DFT results

Task: estimate the r²SCAN result for SnNb2O6 (C2/c) (remark: without LO-TO splitting).
Answer: highest Γ-point phonon frequency 894 cm-1

Task: estimate the vdW-DF-cx result for CsBaCO₃F (P-6m2).
Answer: conduction-band effective mass 0.51 mₑ